Compound  Symmetry  Theory  Heat of formation [eV atom⁻¹]
triclinic yttrium niobate (YNbO4)  P-1  SevenNet-0 (machine-learned potential)  -3.09
rhombohedral Pb2Pd3Ge  R-3m  PET-MAD-S 1.6 (machine-learned potential)  -0.26